Computed values

atomic ruthenium on the Ru(0001) surface precovered with nitrogen at 5.9 atoms/nm² (in-plane cell area 1.02 nm²) was studied in rev-vdW-DF2 (remark: this method missed its lab check on clean surfaces), where its formation energy referenced to solid Ru equals 1.67 eV and its adsorption energy relative to that on the clean surface (positive = destabilized) equals 0.34 eV.

Within optB88-vdW//rev-vdW-DF2, the reaction Rh(EtCp)(chd)(g) + 69/2 H2O2(g) → Rh(s) + 13 CO2(g) + 43 H2O(g) (chd: 1,3-cyclohexadiene) (remark: this method missed its lab check, putting depositions too far uphill) is found to have a ΔE_elec of reaction of -106.52 eV, a Gibbs reaction energy at 200 °C, all gases at 1 bar each of -120.55 eV, a Gibbs reaction energy at 300 °C, all gases at 1 bar each of -123.33 eV and a Gibbs reaction energy at 400 °C, all gases at 1 bar each of -126.02 eV.

Within transition-state theory on r²SCAN+rVV10, TiCl4 adsorbed on a full inhibitor layer of butanethiol (bound by BuSH → C4H9S* + ½ H2; 5.6 per nm²) on TiN (100), bare (surface cell area 1.78 nm², p = 10 Pa) (remark: not checked against measurements; the reference layer relaxed to a lower form; with estimated vibrations) is found to have a log10(θ) at adsorption-desorption equilibrium for the intact molecule, 250 °C, reactions ignored of -9.3.

Within scalar-relativistic r²SCAN, an isolated Pb⁰–Bi⁰ atom pair (most stable electronic state found) is found to have an energy separation of the two lowest-lying electronic configurations found at an internuclear distance of 0.45 Å of 0.25 eV, an energy separation of the two lowest-lying electronic configurations found at an internuclear distance of 0.5 Å of 0.40 eV, an energy separation of the two lowest-lying electronic configurations found at an internuclear distance of 0.8 Å of 0.60 eV, an energy separation of the two lowest-lying electronic configurations found at an internuclear distance of 0.9 Å of 0.33 eV, an energy separation of the two lowest-lying electronic configurations found at an internuclear distance of 2.2 Å of 0.73 eV and an energy separation of the two lowest-lying electronic configurations found at an internuclear distance of 2.4 Å of 0.18 eV.

W on In's site near the interface of amorphous HfO2 on amorphous In3GaZn2O8 (3.0 Å into the amorphous In3GaZn2O8 from interface 1) was studied in HISS (remark: one site in one model; the glass itself may hold the carrier; the same calculation in HSE06 missed its lab check), where its ε(+3/+2) − E_VBM, a-In3GaZn2O8 equals 2.27 eV.

Within rev-vdW-DF2 on r²SCAN+rVV10 geometries, single Rh atom on freestanding pristine monolayer 1T-TiS2 (remark: the same calculation in r2SCAN+rVV10 missed its lab check) is found to have an E_bind at the most favourable binding site, free-atom reference, positive when bound of 5.13 eV and a transition-state energy for penetration relative to the free atom of -3.46 eV.

An In atom (neighbours O at 2.09, 2.12, 2.12, 2.22, 2.22 and 2.34 Å; nearest metal Ga at 3.13 Å; 4.75 Å from the defect) at an O vacancy (charge +1; the missing O was bonded to 1 In, 1 Ga and 1 Zn; nearest metals Zn at 1.7 Å, Ga at 2.1 Å, In at 2.5 Å, Ga at 3.2 Å and Ga at 3.5 Å) in amorphous InGaZnO4 (cooled at 270 K/ps) was studied in r²SCAN (remark: a learned potential made the glass; this form is never the stable one in HSE06), where its l = 0 component of the spin population in the atom's PAW augmentation sphere equals 0.002 electrons, its n_p↑ − n_p↓ within the atomic PAW sphere equals 0.002 electrons and its d-orbital spin population in the atom's PAW sphere equals 0.001 electrons.

Within RPBE//r²SCAN+rVV10, the reaction Ru(EtCp)2 → Ru(EtCp)* + EtCp* (Ru(EtCp)2 = bis(ethylcyclopentadienyl)ruthenium) on bare W(110) (1.13 nm² cell) (remark: r2SCAN+rVV10 missed its lab check on barriers; a higher saddle may lie on the way; crowded by its periodic images) is found to have an E_TS relative to the separated reactants of -0.27 eV.

An In atom (bonded to 6 O at 2.14 to 2.47 Å) in a-InZnO (In:Zn = 2:1) (quenched structure 2, no defects) was studied in r²SCAN with semicore states (remark: such values missed their lab check, which had only other elements; a learned potential made the glass), where its ¹¹⁵In C_Q equals 197 MHz.

an interstitial O2 molecule in amorphous In-Ga-Zn oxide (In:Ga:Zn = 2:1:1) (at a site beside a void where it rests at charge 0 as a triplet O2 molecule, with O bonded to In at 2.54 Å, In at 2.57 Å, and O bonded to no metal, Fermi level at the conduction band minimum, against O2 gas) was studied in HISS (remark: a learned potential made the glass; not checked against measurements, and a related check on crystals missed; without dispersion; one site in one model), where its formation energy at charge 0 equals 1.58 eV and its formation energy at charge -1 equals 0.25 eV.

The reaction Hf(NMe2)4 → C8H23HfN4* + H* (by C-H scission, with the H going to the surface's O; Hf(NMe2)4 = tetrakis(dimethylamido)hafnium) on Mo(110), with half a layer of O in threefold hollows (2×1) (1.12 nm² cell, gas at 10 Pa) was studied in transition-state theory on r²SCAN+rVV10 (remark: this method missed its lab check on sticking probabilities; crowded by its periodic images; other bonds change too; the adsorbed molecule has a nearly broken bond; the product can fall back, so it assumes a further step that takes 1 s; with estimated vibrations), where its log10(net TOF / s⁻¹) at 150 °C, without competing reactions equals -10.4, its log10(net TOF / s⁻¹) at 250 °C, without competing reactions equals -8.5, its log10(net TOF / s⁻¹) at 350 °C, without competing reactions equals -7.2 and its log10(net TOF / s⁻¹) at 450 °C, without competing reactions equals -6.3.

gaseous VCl3(SH) was studied in PBE0-D3(BJ), where its μ equals 1.42 D, its energy of the highest occupied molecular orbital equals -7.97 eV, its calculated HOMO–LUMO gap equals 3.56 eV, its zero point energy equals 35.3 kJ mol⁻¹, its standard molar entropy at 298 K equals 390 J/(mol K) and its harmonic wavenumber of the most intense infrared absorption equals 509 cm^-1.